Computed values

| compound | case | theory | length of the new N-Ge bond in the product [Å] | length of the new H-Ge bond in the product [Å] |
|---|---|---|---|---|
| otherwise H-terminated Ge(001)-(2×1) | reaction NH3(g) → NH2* + H* (dissociative adsorption) at the two atoms of one dimer (bare Ge and bare Ge), 2.56 nm² cell | r²SCAN+rVV10 | 1.86 | 1.54 |